First-principles data

Calculations on Ti6Hg2C5 (P63/mmc) with r2SCAN+rVV10 yield a net spin moment of 0.00 Bohr magnetons per atom.
With r2SCAN meta-GGA, we obtain for Ca5Si4B30 (Pmma, no. 51) a net spin moment of 0.00 Bohr magnetons per atom.
Calculations on Zr6NiSb2 (P-62m) with r2SCAN meta-GGA yield a net spin moment of 0.00 Bohr magnetons per atom.
Calculations on Ba2MgH6 (P63mc) with r2SCAN+rVV10 yield a net spin moment of 0.00 Bohr magnetons per atom.